Simulation summary

crystal & system & method & remark & result \\
\hline
CH$_3$C(CH)OH* dissociation to CH$_3$C(C)OH* + H* over the Ru/Si-terminated CsCl-type RuSi(110) slab & - & harmonic transition-state theory on optB88-vdW//rev-vdW-DF2 & the same calculation in rev-vdW-DF2 missed its lab check on barriers & log10 of the forward rate coefficient in s⁻¹ at 200 °C 11.3; log10 of the forward rate coefficient in s⁻¹ at 300 °C 11.6; log10 of the forward rate coefficient in s⁻¹ at 400 °C 11.8; log10 of the reverse rate coefficient in s⁻¹ per surface site at 300 °C, for unit coverages of the reacting species 9.1 \\
the reaction AlCl3* → AlCl2* + Cl* on Al/Ni-terminated NiAl(110) & - & harmonic transition-state theory on rev-vdW-DF2 & this method missed its lab check on barriers & log10 of the forward rate coefficient in s⁻¹ at 200 °C 9.1; log10 of the forward rate coefficient in s⁻¹ at 300 °C 9.7; log10 of the forward rate coefficient in s⁻¹ at 400 °C 10.2; log10 of the reverse rate coefficient in s⁻¹ per surface site at 300 °C, for unit coverages of the reacting species 11.5; common logarithm of the reaction probability per molecule striking the surface from the gas at 300 °C 0.0 \\
the reaction CCHCH(C)O* → CCHCHO* + C* on Ir(111) & - & harmonic transition-state theory on optB88-vdW//rev-vdW-DF2 & the same calculation in rev-vdW-DF2 missed its lab check on barriers & log10 of the forward rate coefficient in s⁻¹ at 200 °C 8.0; log10 of the forward rate coefficient in s⁻¹ at 300 °C 8.9; log10 of the forward rate coefficient in s⁻¹ at 400 °C 9.6; log10 of the reverse rate coefficient in s⁻¹ per surface site at 300 °C, for unit coverages of the reacting species 0.7 \\
dissociation of Si(CH$_3$)$_2$(OC(CH$_3$)(CHC(CH$_3$)(O)))* into Si(CH$_3$)(OC(CH$_3$)(CHC(CH$_3$)(O)))* and CH$_3$* on Mo(110) & - & harmonic transition-state theory on optB88-vdW//rev-vdW-DF2 & the same calculation in rev-vdW-DF2 missed its lab check on barriers & log10 of the forward rate coefficient in s⁻¹ at 200 °C 7.8; log10 of the forward rate coefficient in s⁻¹ at 300 °C 8.7; log10 of the forward rate coefficient in s⁻¹ at 400 °C 9.3; log10 of the reverse rate coefficient in s⁻¹ per surface site at 300 °C, for unit coverages of the reacting species 5.2 \\
the reaction HF* → F* + H* on Si-terminated NbSi2(10-12) & - & harmonic transition-state theory on optB88-vdW//rev-vdW-DF2 & the same calculation in rev-vdW-DF2 missed its lab check on barriers & log10 of the forward rate coefficient in s⁻¹ at 200 °C 11.2; log10 of the forward rate coefficient in s⁻¹ at 300 °C 11.2; log10 of the forward rate coefficient in s⁻¹ at 400 °C 11.2; log10 of the reverse rate coefficient in s⁻¹ per surface site at 300 °C, for unit coverages of the reacting species -0.8; common logarithm of the reaction probability per molecule striking the surface from the gas at 300 °C -0.9 \\
Co(tmeda)Cl$_2$* + AlI$_2$* → Co(tmeda)Cl* + AlClI$_2$* on the Al/Co-terminated CoAl(110) surface & tmeda: tetramethylethylenediamine & harmonic transition-state theory on r2SCAN+rVV10//rev-vdW-DF2 & the same calculation in rev-vdW-DF2 missed its lab check on barriers; the energy of spin polarization is rev-vdW-DF2's; a bond is so stretched that an adsorbate may be little more than its pieces; may be too high, as its change with spin is borrowed; the barrier may be far too high, as the path may not begin at the reactant's lowest pose; the slab's lower magnetic state isn't used; further bonds break past the saddle & log10 of the forward rate constant in s⁻¹ at 200 °C, per site at unit coverages 2.2; log10 of the forward rate constant in s⁻¹ at 300 °C, per site at unit coverages 3.9; log10 of the forward rate constant in s⁻¹ at 400 °C, per site at unit coverages 5.2 \\
elementary step CH$_3$CH(CH$_3$)OH* + * → CH$_3$C(CH$_3$)OH* + H* on Ru(0001) & - & harmonic transition-state theory on r2SCAN+rVV10//rev-vdW-DF2 & the same calculation in rev-vdW-DF2 missed its lab check on barriers & log10 of the forward rate coefficient in s⁻¹ at 200 °C 5.7; log10 of the forward rate coefficient in s⁻¹ at 300 °C 6.9; log10 of the forward rate coefficient in s⁻¹ at 400 °C 7.8; log10 of the reverse rate coefficient in s⁻¹ per surface site at 300 °C, for unit coverages of the reacting species 4.7; common logarithm of the reaction probability per molecule striking the surface from the gas at 300 °C -0.4 \\
reaction TiH(N(CH3)2)2Cl* → Ti(N(CH3)2)2Cl* + H* on Al-terminated γ-TiAl(110) & - & harmonic transition-state theory on rev-vdW-DF2 & this method missed its lab check on barriers & log10 of the forward rate coefficient in s⁻¹ at 200 °C 10.4; log10 of the forward rate coefficient in s⁻¹ at 300 °C 10.9; log10 of the forward rate coefficient in s⁻¹ at 400 °C 11.2; log10 of the reverse rate coefficient in s⁻¹ per surface site at 300 °C, for unit coverages of the reacting species 9.8 \\